First-principles data

With PBE+D3(BJ), we obtain for In3Sb3Se4Te5 (Cm) a calculated band-gap energy of 0.0 eV.